crystal, case, theory, remark, result
low quartz (silicon(IV) oxide), "defect pair of a substitutional Al impurity at the Si site and a substitutional F impurity at the O site (Al_Si–F_O), charge +1, spin 1/2, about C1 symmetry, nucleus: O with 1 Si at 1.65 Å and 1 Al at 1.72 Å, with the most spin", HSE06 hybrid DFT, "HSE06, which gave the structure, may spread the hole too far; the sign means little, as η is near 1", oxygen-17 quadrupole coupling constant (QCC) 7.27 MHz; asymmetry parameter of the electric-field-gradient (EFG) tensor 0.97
wurtzite Al0.75Sc0.25N with Mg on 4.17% of the cation sites and O on 4.17% of the anion sites, "stress-free, one quasi-random Al34Sc12Mg2N46O2 cell, single domain", r2SCAN+rVV10, this method missed its lab check, "d33 piezoelectric coefficient 16.8 pm/V; d31 piezoelectric coefficient -6.3 pm/V; d15 piezoelectric coefficient -2.8 pm/V; effective piezoelectric coefficient d33,f of a clamped film along c 9.92 pm/V"
sublimation Ga2(C5H10N)2H4(s) → Ga2(C5H10N)2H4(g) (C5H10N has SMILES C1CC[N-]CC1), "molecular crystal, space group P21/c, 2 formula units per primitive cell", rev-vdW-DF2, this method missed its lab check on differences between like compounds, ΔZPE of sublimation -2.4 kJ mol⁻¹
one additional O atom incorporated in an amorphous Ru37Ta37N26 matrix, mean over cells, r2SCAN on a learned potential's geometries, an unconverged hop may be higher; a learned potential made the glass, mean hop length along the easiest endless path 1.2 Å
the aqueous cleavage of the In-O bond of InF2(H2O)-OIn(OH)2(H2O) (a cluster model of In2O3) by HF2⁻, "3 further explicit waters, etchant at 1 mol/L, a path on which the metal first binds the new group", ωB97M-V/SMD//B3LYP-D4, "this method missed its lab check; includes the metal's uptake of water; the metal may hold too few waters; forms with a further bridge, which can be much lower, were left out", electronic energy ΔE of the product complex referenced to the free reactants -150.8 kJ mol⁻¹
4H-carborundum, "substitutional Br impurity at the C site (Br_C), 4H polytype, hexagonal (h) C site, charge +3, no free-carrier scattering, 1e20 defects/cm³, averaged over directions", HSE06 (partly with r2SCAN force constants) + T-matrix and Boltzmann transport, "the same calculation in r2SCAN missed its lab check on dopants that give free carriers; the defect's scattering is probably a little low; from a small supercell, whose images affect the defect strongly", lattice thermal conductivity κ_L at 200 K 277 W m⁻¹ K⁻¹; lattice thermal conductivity κ_L at 400 K 129 W m⁻¹ K⁻¹; lattice thermal conductivity κ_L at 600 K 89.6 W m⁻¹ K⁻¹
Σ13 (431)[-111] symmetric tilt grain boundary in diamond-cubic C, -, r2SCAN meta-GGA, -, "radius of the largest interstitial hole, to the nearest nucleus 1.80 Å"
Mo (bcc) sigma-5 (310)[001] symmetric tilt boundary containing Re, "substituting for Mo 1.2 Å from the boundary plane, one solute atom per 0.78 nm²", r2SCAN meta-GGA, this method missed its lab check, impurity segregation energy with respect to the substitutional position in bulk Mo (negative = attractive) -0.16 eV
Cu(111) (clean surface), "ordered monolayer of the phosphonic acid C11H23O3P (R-PO(OH)2 → RPO3H* + ½ H2, R = undec-10-enyl), 3.64 molecules per nm², 1 per cell", rev-vdW-DF2, -, "number of gauche dihedrals in the tail chains 0 per cell; average number of bonds between adsorbate and surface, N_b 3 per molecule; average O–Cu bond length (molecule–surface) 2.16 Å"
bond scission in SiH3Br* yielding SiH3* + Br* on hexagonal MoSi2(10-11) terminated by Si atoms, -, harmonic transition-state theory on optB88-vdW//rev-vdW-DF2, the same calculation in rev-vdW-DF2 missed its lab check on barriers; the surface itself rearranges; the saddle is mainly another motion than the bond's breaking; further bonds break past the saddle, "log10 of the reverse rate constant in s⁻¹ at 300 °C, per site at unit coverages 2.4"
cassiterite (tin(IV) oxide), "oxygen–tin divacancy (V_O–V_Sn), in its lowest form at each charge", HSE06 hybrid DFT, the supercell may bias an open shell's anisotropy; not checked against measurements, "ΔE_form at ε_vol = -1.5% (hydrostatic), q = -1, E_F at VBM 111 meV; ΔE_form at ε_vol = +1.5% (hydrostatic), q = -1, E_F at VBM -146 meV; ΔE_form (-2% biaxial strain, (001) plane, q = -1, E_F at VBM) 255 meV; ΔE_form (+2% biaxial strain, (001) plane, q = -1, E_F at VBM) -433 meV; E_form(ε = -1%) − E_form(ε = 0), uniaxial σ ∥ [100], q = -1, E_F = E_V, lowest-energy orientation 22 meV; E_form(ε = +1%) − E_form(ε = 0), uniaxial σ ∥ [100], q = -1, E_F = E_V, lowest-energy orientation -51 meV"
extra Zn atom in amorphous hydrogenated SiC (SiC:H) containing 42% H, "charge 0, mean over cells' lowest sites", PBEsol on r2SCAN geometries, not checked against measurements; the glass is a bond-switching model, E_sol (ref. bulk Zn) 1.34 eV; solution energy referenced to the isolated Zn atom -0.24 eV